Computed values

When YCu11Al (C2/m, No. 12) is calculated with DFT-r2SCAN, the volume-normalised absorption cross-section of a small spherical particle in water over 400–700 nm is 19 μm²/μm³ and the volume-normalised absorption cross-section of a small spherical particle in water over 700–1350 nm is 2.7 μm²/μm³.

When Ti3GaN (Pm-3m, No. 221) is calculated with DFT-r2SCAN, the volume-normalised absorption cross-section of a small spherical particle in water over 400–700 nm is 10 μm²/μm³ and the volume-normalised absorption cross-section of a small spherical particle in water over 700–1350 nm is 5.6 μm²/μm³.

We ran DFT-r2SCAN on Y3Au2Zn2Si4 (Immm, No. 71) and found that its volume-normalised absorption cross-section of a small spherical particle in water over 400–700 nm is 13 μm²/μm³ and its volume-normalised absorption cross-section of a small spherical particle in water over 700–1350 nm is 5.8 μm²/μm³.

We ran DFT-r2SCAN on La2MgZn4Ga3 (P-4m2) and found that its volume-normalised absorption cross-section of a small spherical particle in water over 400–700 nm is 14 μm²/μm³ and its volume-normalised absorption cross-section of a small spherical particle in water over 700–1350 nm is 5.7 μm²/μm³.

When TaNbRhIr (I-4m2) is calculated with DFT-r2SCAN, the volume-normalised absorption cross-section of a small spherical particle in water over 400–700 nm is 8.8 μm²/μm³ and the volume-normalised absorption cross-section of a small spherical particle in water over 700–1350 nm is 6.5 μm²/μm³.

We ran DFT-r2SCAN on Sr2MgRh3As4 (P-4m2, No. 115) and found that its volume-normalised absorption cross-section of a small spherical particle in water over 400–700 nm is 29 μm²/μm³ and its volume-normalised absorption cross-section of a small spherical particle in water over 700–1350 nm is 7.5 μm²/μm³.

When cubic Laves phase UIr2 is calculated with DFT-r2SCAN, the volume-normalised absorption cross-section of a small spherical particle in water over 400–700 nm is 9.7 μm²/μm³ and the volume-normalised absorption cross-section of a small spherical particle in water over 700–1350 nm is 2.9 μm²/μm³.

We ran DFT-r2SCAN on ScHfPt4Ga2 (P-6m2, No. 187) and found that its volume-normalised absorption cross-section of a small spherical particle in water over 400–700 nm is 14 μm²/μm³ and its volume-normalised absorption cross-section of a small spherical particle in water over 700–1350 nm is 6.8 μm²/μm³.

We ran DFT-r2SCAN on Cu3Au2Al2 (C2/m, No. 12) and found that its volume-normalised absorption cross-section of a small spherical particle in water over 400–700 nm is 18 μm²/μm³ and its volume-normalised absorption cross-section of a small spherical particle in water over 700–1350 nm is 3.6 μm²/μm³.

We ran DFT-r2SCAN on HfRhIrPt (Pmmm, No. 47) and found that its volume-normalised absorption cross-section of a small spherical particle in water over 400–700 nm is 8.6 μm²/μm³ and its volume-normalised absorption cross-section of a small spherical particle in water over 700–1350 nm is 4.7 μm²/μm³.

When BaPt2Zn3 (C2/m, No. 12) is calculated with DFT-r2SCAN, the volume-normalised absorption cross-section of a small spherical particle in water over 400–700 nm is 21 μm²/μm³ and the volume-normalised absorption cross-section of a small spherical particle in water over 700–1350 nm is 4.5 μm²/μm³.

We ran DFT-r2SCAN on CuP2 (Pna2_1, No. 33) and found that its volume-normalised absorption cross-section of a small spherical particle in water over 400–700 nm is 17 μm²/μm³ and its volume-normalised absorption cross-section of a small spherical particle in water over 700–1350 nm is 8.9 μm²/μm³.

We ran r²SCAN+rVV10 on NiCo3Se8 (C2/m) and found that its volume-normalised absorption cross-section of a small spherical particle in water over 400–700 nm is 17 μm²/μm³ and its volume-normalised absorption cross-section of a small spherical particle in water over 700–1350 nm is 6.0 μm²/μm³.

When Y3ScS4 (Cmmm, No. 65) is calculated with DFT-r2SCAN, the volume-normalised absorption cross-section of a small spherical particle in water over 400–700 nm is 65 μm²/μm³ and the volume-normalised absorption cross-section of a small spherical particle in water over 700–1350 nm is 2.6 μm²/μm³.

When Bi7Sb3 (R3m, No. 160) is calculated with r²SCAN+rVV10, the volume-normalised absorption cross-section of a small spherical particle in water over 400–700 nm is 7.3 μm²/μm³ and the volume-normalised absorption cross-section of a small spherical particle in water over 700–1350 nm is 2.2 μm²/μm³.

When YNi2Ga (Pmma, No. 51) is calculated with DFT-r2SCAN, the volume-normalised absorption cross-section of a small spherical particle in water over 400–700 nm is 19 μm²/μm³ and the volume-normalised absorption cross-section of a small spherical particle in water over 700–1350 nm is 4.6 μm²/μm³.

When CaRh2SiP (I4mm, No. 107) is calculated with DFT-r2SCAN, the volume-normalised absorption cross-section of a small spherical particle in water over 400–700 nm is 19 μm²/μm³ and the volume-normalised absorption cross-section of a small spherical particle in water over 700–1350 nm is 5.9 μm²/μm³.

We ran DFT-r2SCAN on SrLaAu4 (Immm, No. 71) and found that its volume-normalised absorption cross-section of a small spherical particle in water over 400–700 nm is 29 μm²/μm³ and its volume-normalised absorption cross-section of a small spherical particle in water over 700–1350 nm is 8.5 μm²/μm³.

When BaCaN (P3m1, No. 156) is calculated with r²SCAN+rVV10, the volume-normalised absorption cross-section of a small spherical particle in water over 400–700 nm is 8.7 μm²/μm³ and the volume-normalised absorption cross-section of a small spherical particle in water over 700–1350 nm is 11 μm²/μm³.

When Pu2BrCl4 (R-3m, No. 166) is calculated with r²SCAN+U, the volume-normalised absorption cross-section of a small spherical particle in water over 400–700 nm is 2.8 μm²/μm³ and the volume-normalised absorption cross-section of a small spherical particle in water over 700–1350 nm is 0.55 μm²/μm³.

We ran DFT-r2SCAN on La2YAg2Al7 (R-3m, No. 166) and found that its volume-normalised absorption cross-section of a small spherical particle in water over 400–700 nm is 11 μm²/μm³ and its volume-normalised absorption cross-section of a small spherical particle in water over 700–1350 nm is 3.8 μm²/μm³.

When Sc5Ru4Ge (P4/mmm, No. 123) is calculated with DFT-r2SCAN, the volume-normalised absorption cross-section of a small spherical particle in water over 400–700 nm is 14 μm²/μm³ and the volume-normalised absorption cross-section of a small spherical particle in water over 700–1350 nm is 7.1 μm²/μm³.

We ran DFT-r2SCAN on Co2Pt (I4/mmm, No. 139) and found that its volume-normalised absorption cross-section of a small spherical particle in water over 400–700 nm is 13 μm²/μm³ and its volume-normalised absorption cross-section of a small spherical particle in water over 700–1350 nm is 3.1 μm²/μm³.

We ran DFT-r2SCAN on LaNi3As2 (C2/m, No. 12) and found that its volume-normalised absorption cross-section of a small spherical particle in water over 400–700 nm is 19 μm²/μm³ and its volume-normalised absorption cross-section of a small spherical particle in water over 700–1350 nm is 7.2 μm²/μm³.

We ran DFT-r2SCAN on ScMn2CP (Cmcm) and found that its volume-normalised absorption cross-section of a small spherical particle in water over 400–700 nm is 15 μm²/μm³ and its volume-normalised absorption cross-section of a small spherical particle in water over 700–1350 nm is 4.8 μm²/μm³.

When BaZn2Ge2 (I4/mmm, No. 139) is calculated with DFT-r2SCAN, the volume-normalised absorption cross-section of a small spherical particle in water over 400–700 nm is 19 μm²/μm³ and the volume-normalised absorption cross-section of a small spherical particle in water over 700–1350 nm is 4.6 μm²/μm³.

When MgRh2 (P6_3/mmc, No. 194) is calculated with DFT-r2SCAN, the volume-normalised absorption cross-section of a small spherical particle in water over 400–700 nm is 12 μm²/μm³ and the volume-normalised absorption cross-section of a small spherical particle in water over 700–1350 nm is 3.5 μm²/μm³.

We ran r²SCAN+rVV10 on YTe5 (Cmcm, No. 63) and found that its volume-normalised absorption cross-section of a small spherical particle in water over 400–700 nm is 26 μm²/μm³ and its volume-normalised absorption cross-section of a small spherical particle in water over 700–1350 nm is 4.0 μm²/μm³.

We ran DFT-r2SCAN on YRhPtSi2 (P4/nmm, No. 129) and found that its volume-normalised absorption cross-section of a small spherical particle in water over 400–700 nm is 18 μm²/μm³ and its volume-normalised absorption cross-section of a small spherical particle in water over 700–1350 nm is 6.7 μm²/μm³.

We ran DFT-r2SCAN on CaYIn4O8 (R3m) and found that its volume-normalised absorption cross-section of a small spherical particle in water over 400–700 nm is 5.3 μm²/μm³ and its volume-normalised absorption cross-section of a small spherical particle in water over 700–1350 nm is 12 μm²/μm³.

We ran DFT-r2SCAN on Ga3Sn4 (C2/m, No. 12) and found that its volume-normalised absorption cross-section of a small spherical particle in water over 400–700 nm is 3.0 μm²/μm³ and its volume-normalised absorption cross-section of a small spherical particle in water over 700–1350 nm is 0.97 μm²/μm³.

When ZrPd6Au5 (Cmmm, No. 65) is calculated with DFT-r2SCAN, the volume-normalised absorption cross-section of a small spherical particle in water over 400–700 nm is 14 μm²/μm³ and the volume-normalised absorption cross-section of a small spherical particle in water over 700–1350 nm is 4.9 μm²/μm³.